Computed values

Formula; Space group; Theory; Calculated bandgap energy [eV]
Tl₃BaInTe₃; Fmm2; HSE06; 0.41
Bi₄MnS₇; C2/m; r2SCAN; 1.06
NaHS; P2₁3; HSE06; 4.54
Cs₂CdI₄; C222₁; HSE06; 4.08
La2CeO5; Pnma; r2SCAN; 2.21
Bi₂WO₆; Aea2; r2SCAN+D4; 2.43
BaBeGeO4; Cm; HSE06; 5.80
KLiPbO₂; Cm; HSE06+D3; 3.59